compound	symmetry	functional	conduction-band density-of-states effective mass [m₀]	effective density of states in the conduction band at 300 K [cm⁻³]	CB1–CB2 separation [eV]	mh* [m₀]	hole DOS mass mdh [m₀]	hole effective density of states (Nv) at 300 K [cm⁻³]	measured
silicon (Si)	Imma, #74	r²SCAN	1.1	2.9e+19	0.31	0.39	0.56	1.1e+19	Si (phase not stated): hole mass 0.16 m_e (smallest effective mass)
Sr3AsN	C2/m	r²SCAN+rVV10	0.21	2.4e+18	0.98	0.33	0.37	5.7e+18	-
KTl2Rh3F12	R-3m, #166	r²SCAN	7.3	5e+20	0.00	8.3	8.9	6.7e+20	-
AuScSnS3	Cmcm, #63	r²SCAN	1.8	6e+19	0.00	0.42	0.75	1.6e+19	-